{"formula": "BaB₂O₄ (0001) surface", "sg": "No. 148", "xc": "r2SCAN", "γ_surf [J/m2]": 0.48}
{"formula": "Sr(NO₃)₂ (102̄) surface", "sg": "No. 14", "xc": "r2SCAN+rVV10", "γ_surf [J/m2]": 0.28}
{"formula": "K₂InGaS₄ (001) surface", "sg": "No. 15", "xc": "r2SCAN", "γ_surf [J/m2]": 0.26}
{"formula": "MgPt₃B₂ (202̄1) surface", "sg": "No. 180", "xc": "r2SCAN", "remark": "perhaps lowered by a distortion", "γ_surf [J/m2]": 1.41}